wurtzite ZnO [P63mc], Ag on Zn's site next to a vacancy of Zn, charge +1, spin 1, about C1 symmetry, nucleus: Zn with 4 O at 1.94 to 2.02 Å, 3.97 Å from the atom with the most spin by HSE06 (remark: the ground state is unsure; the isotropic part lacks core polarization) -> a_iso(⁶⁷Zn) -10.5 MHz, ⁶⁷Zn anisotropic hyperfine constant b (A∥ = a + 2b) -1.02 MHz